When Cl atom loss from gaseous NbCl5(C2H4) to form NbCl4(C2H4) is calculated with r2SCAN-D4//ωB97X-D3(BJ) (remark: not checked against measurements), the bond dissociation energy at 0 K is 3.02 eV.